HSE06 hybrid DFT predicts that CrNiF6 (R-3, rhombohedral) ((0001) plane strained biaxially by -3%, remaining dimensions unchanged) has an average nearest-neighbor distance ⟨d_NN⟩ of 1.836 Å, a d_min(F–first shell) of 1.813 Å and a longest F–neighbour distance in the first coordination sphere of 1.994 Å.
r2SCAN meta-GGA predicts that Ru2AgCu4 (R3m, rhombohedral) ((0001) plane strained biaxially by +2.25%, remaining dimensions unchanged) has an average nearest-neighbor distance ⟨d_NN⟩ of 2.593 Å, a d_min(Ru–first shell) of 2.627 Å and a longest Ru–neighbour distance in the first coordination sphere of 2.920 Å.
HSE06 hybrid DFT gives HfGeO4 (I41/a, tetragonal) (+6.75% [110]/[001] shear strain) (remark: doubtful: two programs disagree under PBEsol) an average nearest-neighbor distance ⟨d_NN⟩ of 1.822 Å, a d_min(O–first shell) of 1.764 Å and a longest O–neighbour distance in the first coordination sphere of 1.769 Å.
r2SCAN meta-GGA gives LuLiSn2 (P4/nmm) (on the lattice of LuZnSn2) an average nearest-neighbor distance ⟨d_NN⟩ of 2.914 Å and a Li-site bond length averaged over the 12 nearest neighbours of 3.010 Å.
HSE06 hybrid DFT predicts that As3N5 (C2/c, monoclinic) (lattice fixed to that of P3N5) has an average nearest-neighbor distance ⟨d_NN⟩ of 1.683 Å and an As-site bond length averaged over the 4 nearest neighbours of 1.730 Å.
HSE06 hybrid DFT gives LiAl2IO6 (R3, rhombohedral) (lattice fixed to that of LiNi2IO6) an average nearest-neighbor distance ⟨d_NN⟩ of 1.886 Å and an Al-site bond length averaged over the 6 nearest neighbours of 1.960 Å.
r2SCAN+D3(BJ) predicts that ZrPtS3Se (Cm, monoclinic) (lattice fixed to that of ZrSnS3Se) has an average nearest-neighbor distance ⟨d_NN⟩ of 2.479 Å and a Pt-site bond length averaged over the 6 nearest neighbours of 2.476 Å.
r2SCAN meta-GGA gives PbSe (Amm2, orthorhombic) (lattice fixed to that of PbS) an average nearest-neighbor distance ⟨d_NN⟩ of 2.834 Å and an average distance from the Se site to its first coordination shell of 2.971 Å.
r2SCAN meta-GGA gives Mo2RhAl (P4/mmm, tetragonal) (lattice fixed to that of Mo2RhCo) an average nearest-neighbor distance ⟨d_NN⟩ of 2.674 Å and an Al-site bond length averaged over the 12 nearest neighbours of 2.675 Å.
r2SCAN meta-GGA gives Ti5Pb (Cmmm, orthorhombic) (lattice fixed to that of Ti5Ge) an average nearest-neighbor distance ⟨d_NN⟩ of 2.756 Å and a Pb-site bond length averaged over the 12 nearest neighbours of 2.903 Å.
r2SCAN meta-GGA predicts that CoTi3Cu4 (P4mm) (+3.6% shear strain between [110] and [001]) has an average nearest-neighbor distance ⟨d_NN⟩ of 2.542 Å, a d_min(Ti–first shell) of 2.575 Å and a longest Ti–neighbour distance in the first coordination sphere of 2.914 Å.
r2SCAN meta-GGA predicts that IrRu4Ag (P3m1, trigonal) (lattice fixed to that of IrCo4Ag) has an average nearest-neighbor distance ⟨d_NN⟩ of 2.551 Å and a Ru-site bond length averaged over the 12 nearest neighbours of 2.594 Å.
GGA-PBEsol predicts that RuCoAl2 (P4/mmm, tetragonal) (lattice fixed to that of FeCoAl2) has an average nearest-neighbor distance ⟨d_NN⟩ of 2.453 Å and a Ru-site bond length averaged over the 8 nearest neighbours of 2.453 Å.
r2SCAN meta-GGA predicts that Ca5Au4Al (P4/mmm, tetragonal) (lattice fixed to that of Ca5Au4In) has an average nearest-neighbor distance ⟨d_NN⟩ of 3.154 Å and an Al-site bond length averaged over the 14 nearest neighbours of 3.463 Å.
r2SCAN meta-GGA predicts that Y2O3 (Pbca, orthorhombic) (lattice fixed to that of In2O3) has an average nearest-neighbor distance ⟨d_NN⟩ of 2.143 Å and an Y-site bond length averaged over the 6 nearest neighbours of 2.205 Å.
HSE06 hybrid DFT predicts that β-TeO3 (+4.5% [1-100]/[11-20] shear strain) has an average nearest-neighbor distance ⟨d_NN⟩ of 1.899 Å, a d_min(O–first shell) of 1.888 Å and a longest O–neighbour distance in the first coordination sphere of 1.923 Å.
r2SCAN meta-GGA gives Sn2GeS3 (C2/c, monoclinic) (lattice fixed to that of Sn2GeSe3) an average nearest-neighbor distance ⟨d_NN⟩ of 2.625 Å and a S-site bond length averaged over the 6 nearest neighbours of 2.958 Å.
GGA-PBEsol predicts that SrV2O4 (Cmcm, orthorhombic) (lattice fixed to that of CaV2O4) has an average nearest-neighbor distance ⟨d_NN⟩ of 1.987 Å and a Sr-site bond length averaged over the 6 nearest neighbours of 2.404 Å.
r2SCAN meta-GGA gives Rb6O2ClBr (Cmmm, orthorhombic) (lattice fixed to that of K6O2ClBr) an average nearest-neighbor distance ⟨d_NN⟩ of 2.752 Å and a Rb-site bond length averaged over the 2 nearest neighbours of 2.628 Å.
r2SCAN meta-GGA predicts that In7Te (Fm-3m, cubic) (uniaxial strain ε = -0.8% along [111]) has an average nearest-neighbor distance ⟨d_NN⟩ of 3.385 Å and a d_min(Te–first shell) of 3.385 Å.
r2SCAN+D3(BJ) gives montroydite (HgO) ([100] axis strained by +1.5%, remaining dimensions unchanged) an average nearest-neighbor distance ⟨d_NN⟩ of 2.058 Å, a d_min(O–first shell) of 2.058 Å and a longest O–neighbour distance in the first coordination sphere of 2.064 Å.
GGA-PBEsol gives TbRu4Au (F-43m, cubic) (lattice fixed to that of TbMn4Au) an average nearest-neighbor distance ⟨d_NN⟩ of 2.596 Å and a Ru-site bond length averaged over the 6 nearest neighbours of 2.462 Å.
r2SCAN meta-GGA predicts that Li3AuZn (C2/c) (on the lattice of Pd3AuZn) has an average nearest-neighbor distance ⟨d_NN⟩ of 2.714 Å and a Li-site bond length averaged over the 12 nearest neighbours of 2.785 Å.
r2SCAN meta-GGA predicts that BaSrGa2H10 (Imm2) (remark: doubtful) has an average nearest-neighbor distance ⟨d_NN⟩ of 1.853 Å.
r2SCAN meta-GGA predicts that Au (Cmcm, orthorhombic) (remark: doubtful: the k-mesh, or the interpolation on it, may be too coarse) has an average nearest-neighbor distance ⟨d_NN⟩ of 2.824 Å, a lattice parameter a of 2.824 Å, a unit-cell parameter b of 5.147 Å and an Au-site bond length averaged over the 4 nearest neighbours of 2.880 Å.
r2SCAN meta-GGA gives InMoIr2 (P4/mmm, tetragonal) (lattice fixed to that of MgMoIr2) an average nearest-neighbor distance ⟨d_NN⟩ of 2.694 Å and an In-site bond length averaged over the 12 nearest neighbours of 2.802 Å.
GGA-PBEsol gives Co5PtCu (I4mm, tetragonal) (+1.5% [110]/[001] shear strain) an average nearest-neighbor distance ⟨d_NN⟩ of 2.439 Å, a d_min(Pt–first shell) of 2.577 Å and a longest Pt–neighbour distance in the first coordination sphere of 2.671 Å.
r2SCAN meta-GGA predicts that Pd2Pt2Si (Cmmm, orthorhombic) (lattice fixed to that of Ni2Pd2Si) has an average nearest-neighbor distance ⟨d_NN⟩ of 2.315 Å and a Pt-site bond length averaged over the 11 nearest neighbours of 2.626 Å.
r2SCAN meta-GGA gives In3AlGa2P3Sb3 (P31m, trigonal) (lattice fixed to that of In3AlGa2As3Sb3) an average nearest-neighbor distance ⟨d_NN⟩ of 2.530 Å and a P-site bond length averaged over the 4 nearest neighbours of 2.579 Å.
r2SCAN+rVV10 gives MoSe2 (C2/m, monoclinic) (lattice fixed to that of MoTe2) an average nearest-neighbor distance ⟨d_NN⟩ of 2.565 Å and a Se-site bond length averaged over the 3 nearest neighbours of 2.611 Å.
r2SCAN+rVV10 predicts that TiSn2Pt2S10 (P3m1) (on the lattice of TiSn2Pt2Se10) has an average nearest-neighbor distance ⟨d_NN⟩ of 2.517 Å and a S-site bond length averaged over the 3 nearest neighbours of 2.517 Å.
r2SCAN meta-GGA predicts that TaMoRu3Co3 (P-4m2) (+2.25% shear strain between [100] and [001]) has an average nearest-neighbor distance ⟨d_NN⟩ of 2.596 Å, a d_min(Ta–first shell) of 2.590 Å and a longest Ta–neighbour distance in the first coordination sphere of 2.663 Å.